DFT results

| compound | system | functional | remark | result |
|---|---|---|---|---|
| amorphous SiO2 surface at a coverage of 4.1 OH per nm² | C atom (in C7H9O2Si; bonded to 3 H and O) of the adsorbed product of the step O-SiPh(OMe)2* + H2O → O-SiPh(OH)(OMe)* + MeOH (earlier: SiPh(OMe)3 binds at O-H and loses OMe as MeOH), surface concentration Γ = 0.69 nm⁻² | HSE06 ΔSCF on r2SCAN+rVV10 geometries | not checked against measurements; one small patch, and a learned potential made the glass; the surface is metastable, as it has a lower form; the product may have lower forms | core-level C 1s binding-energy shift relative to C bonded to 3 H and O in gaseous SiPh(OMe)3 0.34 eV |
| the reaction Ti(N(CH3)2)2Cl2* → Ti(N(CH3)2)2Cl* + Cl* on Si-terminated C54-TiSi2(111) precovered with 13.9 H per nm² | 1.36 nm² cell | harmonic transition-state theory on RPBE//rev-vdW-DF2 | the surface itself rearranges; may include a further rebuilding of the surface; may be too fast, as any rise to the separated fragments isn't counted; the reactant is unbound in this method, so this means little | 200 °C forward rate constant, log10(k/s⁻¹) -2.6; 300 °C forward rate constant, log10(k/s⁻¹) -0.1; 400 °C forward rate constant, log10(k/s⁻¹) 1.7 |
| luzonite-type Ga0.75Al0.25As | oxygen atom occupying an arsenic lattice site, atomically ordered alloy, growth limit most favourable to defect formation, oxygen and arsenic chemical potentials of -5.28 and -0.9 eV, respectively, measured from the elements | r2SCAN with HSE06 band edges | the defect may not keep this charge in a larger cell; not checked against measurements | defect formation energy of the -2 charge state for EF at the valence band edge 6.86 eV |
| AlN | nitrogen monovacancy neighboring a boron atom occupying an aluminum lattice site, N↑ − N↓ equivalent to 1 μB at q = 0 and 0 μB at q = -1 | HISS + one-dimensional multiphonon theory with HSE06 coupling | a lower electronic state was found; one vibration describes it poorly; near or past the s-wave limit, so it only shows fast capture; depends on where the coupling is taken; such values missed their lab check badly, and real capture can be far faster | direct multiphonon electron capture cross-section at 300 K, charge state 0 3.8e-13 cm² |